CaMgN12 (space group No. 22) / DFT (PBEsol) (remark: doubtful: the cell and its end members may not have kept one structure) / mixing energy relative to CaN6 and MgN6 in the Fddd structure 23.66 meV/atom